DFT results

compound & symmetry & system & theory & result & experimental value \\
\hline
Ge3As2Se3 & R-3m, #166 & - & r2SCAN+rVV10 & density 4.91 g/cm³; energy above competing phases 44 meV/atom; cohesive energy 3.47 eV/atom & - \\
CsSrH3 & Pm-3m, #221 & - & SCAN & density 3.29 g/cm³ & - \\
Ba3Ti6Ta2O21 & P63/mcm, #193 & - & r²SCAN & density 5.64 g/cm³; energy above competing phases 64 meV/atom; cohesive energy 6.62 eV/atom; states at Fermi level 0.30 per eV per atom & - \\
beta-GaS & P63/mmc, #194 & spin-restricted & r2SCAN+rVV10 & density 3.91 g/cm³; cohesive energy 3.83 eV/atom & GaS (hexagonal, P63/mmc): density 3.75 g/cm³ \\
MnInO3 & Cc, #9 & - & r²SCAN & density 6.41 g/cm³; cohesive energy 4.74 eV/atom; states at Fermi level 0.049 per eV per atom & - \\
Cu3O4 & Fm-3m, #225 & - & SCAN & density 4.87 g/cm³; states at Fermi level 0.26 per eV per atom & - \\
AlRuO4 & I41md, #109 & - & r²SCAN & density 5.44 g/cm³; energy above competing phases -11 meV/atom; cohesive energy 5.53 eV/atom & - \\
Mn2O(AsO4) & C2/c, #15 & - & r²SCAN & density 4.47 g/cm³; energy above competing phases 50 meV/atom; cohesive energy 4.69 eV/atom & - \\
Ta3MoMn4 & Im-3m & - & r²SCAN & density 12.86 g/cm³; energy above competing phases 111 meV/atom; cohesive energy 5.31 eV/atom; states at Fermi level 0.38 per eV per atom & - \\
Ni2NbO5 & P-1, #2 & - & r2SCAN+U & density 5.70 g/cm³ & - \\
Ta4Si3 & Fmmm, #69 & - & r²SCAN & density 12.20 g/cm³; energy above competing phases 207 meV/atom; cohesive energy 6.97 eV/atom; states at Fermi level 0.46 per eV per atom & - \\
ZnZrO3 & R3c, #161 & - & r²SCAN & density 5.82 g/cm³; energy above competing phases 87 meV/atom; cohesive energy 5.95 eV/atom & - \\
LaGa3O3 & Pc, #7 & - & r²SCAN & density 6.68 g/cm³; energy above competing phases 95 meV/atom; cohesive energy 5.02 eV/atom; states at Fermi level 0.10 per eV per atom & - \\
BaMn2Cr2F12 & R3m, #160 & - & r²SCAN & density 3.71 g/cm³; energy above competing phases 44 meV/atom; cohesive energy 4.74 eV/atom & - \\
C54 TiSi2 & Fddd & - & r²SCAN & density 4.11 g/cm³; energy above competing phases 25 meV/atom; states at Fermi level 0.35 per eV per atom & density 3.9 g/cm³ (orthorhombic) \\
LiAg2Cl3 & P-3m1, #164 & - & r²SCAN & density 4.57 g/cm³; energy above competing phases 15 meV/atom; cohesive energy 2.96 eV/atom & - \\